* Sr3PdSn3Ge2 [P-62m]: DFT-HSE06 calculated bandgap 0.0 eV